[HSE] strontium hafnium arsenide SrHf3As4 (space group P63/mmc), point defect Sc_Hf (site 2 of 2), 1 out of 18 (remark: doubtful: it includes the strain energy of another functional's geometry): substitution energy = -0.98 eV